Computed values

Compound; Symmetry; Case; Theory; Remark; Result
MnGaGe; P4/nmm, tetragonal; -; SOGGA; -; volume 14.3 Å³ per atom
WMoS2Te2; Pm; sheet, 2 layers; HSE06; doubtful; ionization potential 6.22 eV
anti-ThCr2Si2-type La₂BiO₂; -; F-for-O substitution, substitution level 1/10; optPBE-vdW; -; substitution energy -0.29 eV
Cu₄Zn₂SnGeSeS₃Te₄; Cm, monoclinic; -; HSE03; doubtful: it includes the strain energy of another functional's geometry; energy of mixing from Cu4Zn2Sn2SeS3Te4 and Cu4Zn2Ge2SeS3Te4 in the Cm structure 5.056 meV/atom